We ran r2SCAN meta-GGA on LaMgIrO6 in P312 and found that its colour CIELAB (L*) is 68, its colour CIELAB (a*) is -9, its colour CIELAB (b*) is 1 and its colour CIELAB (C*) is 9.
When In3Ag in R-3m is calculated with r2SCAN meta-GGA, the colour CIELAB (L*) is 93, the colour CIELAB (a*) is -1, the colour CIELAB (b*) is -1 and the colour CIELAB (C*) is 1.
When ZnRh5Y6 in Immm is calculated with r2SCAN meta-GGA, the colour CIELAB (L*) is 71, the colour CIELAB (a*) is 11, the colour CIELAB (b*) is 6 and the colour CIELAB (C*) is 13.
When Ga6RhCa in P4/mmm is calculated with r2SCAN meta-GGA, the colour CIELAB (L*) is 80, the colour CIELAB (a*) is 1, the colour CIELAB (b*) is 0.00 and the colour CIELAB (C*) is 1.
We ran r2SCAN meta-GGA on MoRh4Zn3 in P4/mmm and found that its colour CIELAB (L*) is 82, its colour CIELAB (a*) is -1, its colour CIELAB (b*) is -3 and its colour CIELAB (C*) is 3.
When In5CdLa2 in I4/mmm is calculated with r2SCAN meta-GGA, the colour CIELAB (L*) is 89, the colour CIELAB (a*) is -1, the colour CIELAB (b*) is 5 and the colour CIELAB (C*) is 5.
We ran r2SCAN+rVV10 on CuPd2Te6 in P-31m and found that its colour CIELAB (L*) is 92, its colour CIELAB (a*) is -1, its colour CIELAB (b*) is 3 and its colour CIELAB (C*) is 3.
We ran r2SCAN meta-GGA on ditantalum silicide in Pnma and found that its colour CIELAB (L*) is 78, its colour CIELAB (a*) is -1, its colour CIELAB (b*) is 3 and its colour CIELAB (C*) is 4.
When RhIrGe2 in P21/m is calculated with r2SCAN meta-GGA, the colour CIELAB (L*) is 73, the colour CIELAB (a*) is 0.00, the colour CIELAB (b*) is -2 and the colour CIELAB (C*) is 2.
When Pt2MoV in P4/mmm is calculated with r2SCAN meta-GGA, the colour CIELAB (L*) is 83, the colour CIELAB (a*) is -1, the colour CIELAB (b*) is 1 and the colour CIELAB (C*) is 1.
When RhV5Ge2 in P-4m2 is calculated with r2SCAN meta-GGA, the colour CIELAB (L*) is 83, the colour CIELAB (a*) is 0.00, the colour CIELAB (b*) is 3 and the colour CIELAB (C*) is 3.
We ran r2SCAN meta-GGA on Pd2PtAgB in P4/mmm and found that its colour CIELAB (L*) is 85, its colour CIELAB (a*) is -4, its colour CIELAB (b*) is 7 and its colour CIELAB (C*) is 8.
When CuFe3Nb2 in P63/mmc is calculated with r2SCAN meta-GGA, the colour CIELAB (L*) is 83, the colour CIELAB (a*) is 1, the colour CIELAB (b*) is 1 and the colour CIELAB (C*) is 1.
When Rh2MoZr3 in P-3m1 is calculated with r2SCAN meta-GGA, the colour CIELAB (L*) is 78, the colour CIELAB (a*) is 4, the colour CIELAB (b*) is 0.00 and the colour CIELAB (C*) is 4.
When Al4Ga2NiLa in P4/mmm is calculated with r2SCAN meta-GGA, the colour CIELAB (L*) is 77, the colour CIELAB (a*) is 1, the colour CIELAB (b*) is -2 and the colour CIELAB (C*) is 2.
When ZnPt2Ti in Pmmn is calculated with r2SCAN meta-GGA, the colour CIELAB (L*) is 78, the colour CIELAB (a*) is 1, the colour CIELAB (b*) is 3 and the colour CIELAB (C*) is 3.
When Zn2Mg9Sr3 in Immm is calculated with r2SCAN meta-GGA, the colour CIELAB (L*) is 88, the colour CIELAB (a*) is 0.00, the colour CIELAB (b*) is 3 and the colour CIELAB (C*) is 3.
We ran r2SCAN+U on Cr3YRa2O8 in P4/mmm and found that its colour CIELAB (L*) is 50, its colour CIELAB (a*) is -2, its colour CIELAB (b*) is 1 and its colour CIELAB (C*) is 2.
When Sn6InRu4 in I-42m is calculated with r2SCAN meta-GGA, the colour CIELAB (L*) is 73, the colour CIELAB (a*) is 0.00, the colour CIELAB (b*) is -1 and the colour CIELAB (C*) is 1.
We ran r2SCAN meta-GGA on Sn2In2Ag7Mg in I4/mmm and found that its colour CIELAB (L*) is 91, its colour CIELAB (a*) is 2, its colour CIELAB (b*) is 0.00 and its colour CIELAB (C*) is 2.
We ran r2SCAN meta-GGA on Mn2Ta3Ti in P4/mmm and found that its colour CIELAB (L*) is 80, its colour CIELAB (a*) is 0.00, its colour CIELAB (b*) is 2 and its colour CIELAB (C*) is 2.
We ran r2SCAN meta-GGA on Pd3ZrSr2As4 in P-4m2 and found that its colour CIELAB (L*) is 69, its colour CIELAB (a*) is -3, its colour CIELAB (b*) is 4 and its colour CIELAB (C*) is 5.
We ran r2SCAN meta-GGA on Zn4Au3Mn in I4/mmm and found that its colour CIELAB (L*) is 80, its colour CIELAB (a*) is 1, its colour CIELAB (b*) is -5 and its colour CIELAB (C*) is 5.
When ZnMgLaCa in F-43m is calculated with r2SCAN meta-GGA, the colour CIELAB (L*) is 85, the colour CIELAB (a*) is -12, the colour CIELAB (b*) is 10 and the colour CIELAB (C*) is 16.
We ran r2SCAN meta-GGA on PtRhCa2P2 in Pmc21 and found that its colour CIELAB (L*) is 73, its colour CIELAB (a*) is -2, its colour CIELAB (b*) is 2 and its colour CIELAB (C*) is 3.
When RhGeO4 in Cmmm is calculated with r2SCAN meta-GGA, the colour CIELAB (L*) is 50, the colour CIELAB (a*) is 4, the colour CIELAB (b*) is -3 and the colour CIELAB (C*) is 5.
We ran r2SCAN meta-GGA on Ga2ZrMg in P4/mmm and found that its colour CIELAB (L*) is 78, its colour CIELAB (a*) is 1, its colour CIELAB (b*) is -3 and its colour CIELAB (C*) is 3.
We ran r2SCAN meta-GGA on AlSr2Ge in Amm2 and found that its colour CIELAB (L*) is 70, its colour CIELAB (a*) is 7, its colour CIELAB (b*) is -3 and its colour CIELAB (C*) is 8.
We ran r2SCAN meta-GGA on Y5TaRu6 in Immm and found that its colour CIELAB (L*) is 73, its colour CIELAB (a*) is 0.00, its colour CIELAB (b*) is 7 and its colour CIELAB (C*) is 7.
When SnRhRuFe in F-43m is calculated with r2SCAN meta-GGA, the colour CIELAB (L*) is 79, the colour CIELAB (a*) is -2, the colour CIELAB (b*) is 0.00 and the colour CIELAB (C*) is 2.
When Al2GaAg4 in P3m1 is calculated with r2SCAN meta-GGA, the colour CIELAB (L*) is 89, the colour CIELAB (a*) is 1, the colour CIELAB (b*) is -1 and the colour CIELAB (C*) is 2.
We ran r2SCAN meta-GGA on G-phase Ni16Mn6Si7 and found that its colour CIELAB (L*) is 79, its colour CIELAB (a*) is 0.00, its colour CIELAB (b*) is 3 and its colour CIELAB (C*) is 3.